crystal & space group & system & method & remark & result \\
\hline
Ca2Al2Se5 & P-3m1 & P substituting for Se (6-fold site), 1 in 20 & r2SCAN+D3(BJ) & - & a 3.980 Å; length of lattice vector c 16.74 Å; average bond length at the dopant site (6 nearest neighbors) 2.878 Å; per-atom volume change ΔV/V_0 -0.412 % \\
B11 TiAu & P4/nmm & (100) surface, 5.0 Å film & r²SCAN & - & density of states within about 0.2 eV of the Fermi energy 1.444 states/eV per atom \\
GaNZr3 & Cmcm & (1 1 0) surface plane, film 6.4 angstroms in thickness & r²SCAN & - & vacuum work function 3.40 eV \\
B2Mn2Y & I4/mmm & - & PET-OMat-S (machine-learned potential) & - & heat of formation -0.37 eV per atom \\
AlNbO4 & C2/c & neutral Nb vacancy, 24-atom cell, from the pure elements & GGA-PBEsol & - & ΔE_f 16.14 eV \\
In4PSb3 & R3m & (11-20) surface, 11.2 Å film & r²SCAN & - & computed smallest direct gap 0.851 eV \\
tetragonal CdCu2GeSe4 & - & point defect Mg_Cu, site fraction 1/8 & HSE & doubtful: it includes the strain energy of another functional's geometry & substitution energy -0.73 eV \\
SeO2 & Pmc21 & - & RS-DDH & - & median optical transition energy 9.512 eV \\
IrPtRh2 & P4/mmm & (1 1 0) surface plane, film 3.8 angstroms in thickness & r²SCAN & - & average nearest-neighbor distance 2.565 Å; slab thickness between the outermost nuclei 1.860 Å; minimum interatomic distance 2.476 Å \\
Ni9SbSi2 & P4/mmm & point defect Co_Ni (site 2 of 4), Co doping level: 11.1% & r2SCAN+rVV10 & - & density of states within about 0.4 eV of the Fermi energy 0.672 states/eV per atom \\
γ′-Co3Ta & - & point defect Sb_Co, site fraction 1/24 & GGA-PBEsol & doubtful & substitution energy 0.87 eV \\
Mg2RhSr & R3m & point defect Mg_Rh^0, 32-atom host supercell, chemical potentials taken from the elemental phases & HSE & doubtful: it includes the strain energy of another functional's geometry & ΔE_f 1.94 eV \\
B2TaV & Pm & - & PBEsol+DMFT & - & long-time d-shell moment in the paramagnet (maximum over sites) 0.039 Bohr magnetons; max. d-shell μ_inst 1.752 Bohr magnetons; quasiparticle mass enhancement 1.123 \\
CrP2 & C2/m & - & DFT-LDA & - & density of states within about 0.2 eV of the Fermi energy 0.262 states/eV per atom \\
SiTa2 & I4/mcm & - & MS-PBEl & - & density of states within about 0.4 eV of the Fermi energy 0.578 states/eV per atom \\
Y4AsTe3 & I4/mmm & (100) surface, 12.0 Å film & GGA-PBEsol & - & E_surf 0.46 J/m2 \\
Cd2In2O5 & R3m & (11-20) surface plane, film 3.5 angstroms in thickness & vdW-DF2 & doubtful: it includes the strain energy of another functional's geometry & E_surf 0.75 J/m2 \\
ordered Sc2In0.5Ga0.5 & Amm2 & - & DFT-LDA & - & density of states within about 0.4 eV of the Fermi energy 1.218 states/eV per atom \\
LaSiZn & P6_3/mmc & - & vdW-DF-cx & - & density of states within about 0.4 eV of the Fermi energy 0.626 states/eV per atom \\
CeCoGe & P4/nmm & (100) surface, 4.1 Å film & r²SCAN & - & vacuum work function 2.89 eV \\
Hf3Rh2In3 & P31m & neutral Rh-on-Hf antisite, 48-atom cell, from the pure elements & GGA-PBEsol & - & ΔE_f 1.35 eV \\
Co4CuAl5 & P4/mmm & - & WC & - & density of states within about 0.4 eV of the Fermi energy 0.431 states/eV per atom \\
BaCaZn & P4/nmm & (1 0 1) surface plane, film 11.1 angstroms in thickness & DFT-LDA & doubtful & density of states within about 0.2 eV of the Fermi energy 0.960 states/eV per atom \\
Ag5AlCu6 & Cm & point defect V_Cu^0 (site 5 of 6), periodic cell with 36 atoms & r²SCAN & - & density of states within about 0.4 eV of the Fermi energy 0.281 states/eV per atom \\
GeSb2SeTe3 & Pm & sheet, 1 layer & DFT-LDA & doubtful & electron affinity (EA) 5.21 eV \\
Pb4Se5Sr & Immm & - & PET-OMAD-S (machine-learned potential) & - & bulk modulus 47 GPa \\
CuLi2NiO4 & P2/m & point defect Co_Ni, site fraction 1/4 & BLYP & doubtful: it includes the strain energy of another functional's geometry & substitution energy -0.55 eV \\
CrMnFeGa & F-43m & neutral H interstitial, 32-atom cell & r²SCAN & - & density of states within about 0.4 eV of the Fermi energy 0.703 states/eV per atom \\
MoSi2-type Ti2Pd & I4/mmm & Pt substituting for Pd, 1 in 9 & GGA-PBEsol & - & density of states within about 0.4 eV of the Fermi energy 0.757 states/eV per atom \\
Ti3Pd4 & I4/mmm & (101) surface, 9.6 Å film & r2SCAN+SOC & - & computed E_g 0.00 eV \\
ordered In0.25Al0.75P0.75Sb0.25 & R3m & (11-20) surface plane, film 6.1 angstroms in thickness & PET-OMAD-S (machine-learned potential) & - & E_surf 0.77 J/m2 \\
TiW2Mn & - & (110) film, about 9 Å thick, with Zr for the outermost Ti & GGA-PBEsol & - & average nearest-neighbor distance 2.553 Å; vertical height h between the lowest and highest atoms 7.106 Å; first-neighbor distance from a substitutional site to the film's host atoms 2.701 Å \\